Simulation summary

r²SCAN gives neutral interstitial Ti in Ti₄Zr₂C₅ [R3̄m] (33-atom cell) a maximum host-atom displacement of 0.284 angstrom.

r²SCAN gives a neutral Ca-on-Ru antisite defect in CaRu₂BGe₂ [P4/mmm] (24-atom cell) a maximum host-atom displacement of 0.364 angstrom.